| Compound | Symmetry | Functional | Density [g/cm^3] |
|---|---|---|---|
| Ag3F8P | C222 | r²SCAN+rVV10 | 4.69 |
| CoF6KRb2 | C2/m | r²SCAN+U | 3.71 |
| Co9Mg2Zr | R-3m | DFT-r2SCAN | 7.12 |
| CaSb3 | C2/m | r²SCAN+rVV10 | 5.64 |
| Nb2O11Te3 | P21212 | DFT-r2SCAN | 4.99 |
| CSc3Zn | Imma | DFT-r2SCAN | 3.94 |
| AsPrSe | P4/nmm | DFT-r2SCAN | 6.61 |
| NiPt3Sn4Sr2 | P-4m2 | DFT-r2SCAN | 9.47 |